First-principles data

- AlAs2In3Sb2 (space group Amm2): B3PW91 (remark: doubtful: the run may have ended in a false, metastable or unconverged electronic or spin state) calculated bandgap energy 0.31 eV
- Fe2Si (space group P-62m): PBEsol near-Fermi-level density of states (DOS, window half-width ≈ 0.4 eV) 0.801 states/eV per atom, degree of spin polarisation around EF -47.14 %, largest atomic spin magnetic moment 2.153 Bohr magnetons
- NiRh2Ta (space group P4/mmm), neutral Rh_Ni, 32-atom cell: r2SCAN near-Fermi-level density of states (DOS, window half-width ≈ 0.4 eV) 0.626 states/eV per atom
- AlIr2TiY(100) (space group I-4m2), 8.0 Å film: r2SCAN avg. NN distance rNN 2.556 Å, distance between the top and bottom atomic planes of the slab 6.090 Å, smallest interatomic separation 2.410 Å
- HgMgTe2(110) (space group I-42d), 13.7 Å film: LDA (remark: doubtful: it includes the strain energy of another functional's geometry) surface energy σ 0.32 J/m2
- B6C (space group R-3m), Ga_C, 12.5% Ga: r2SCAN lattice parameter along the a axis 5.549 Å, c lattice constant 12.28 Å, avg. dopant–NN distance (3 neighbors) 2.077 Å, relative change in volume per atom 0.796 %
- Cu8HfIn3 (space group P3m1): r2SCAN near-Fermi-level density of states (DOS, window half-width ≈ 0.4 eV) 0.312 states/eV per atom
- Ge2TeS2 (space group Cc), neutral S-on-Te antisite, 30-atom cell, from the pure elements: vdW-DF-C09 (remark: doubtful: it includes the strain energy of another functional's geometry) ΔEf -0.74 eV
- TiSn4S5Se5 (space group Cm), sheet, 1 layer: HSE06+D3(BJ) electron affinity (EA) 5.47 eV
- Rh2SiTi (space group I4/mmm): r2SCAN near-Fermi-level density of states (DOS, window half-width ≈ 0.4 eV) 0.467 states/eV per atom
- GeSiSn2(001) (space group P21/m), 14.0 Å film, hydrogen-capped: HSE06 calculated direct band gap 1.008 eV
- Mg3O7Zn4 (space group R3), neutral V_O (site 3 of 3), 28-atom cell: HSE06 calculated largest energy gap near the Fermi level 3.234 eV, calculated E_gap (HOMO-LUMO) 3.234 eV